Calculations on chlorine atom bound to the bare molybdenum(110) surface (areal density of adsorbates: 0.89 nm⁻²) with RPBE yield a shortest Cl_ads–Mo_surf bond distance of 2.52 Å.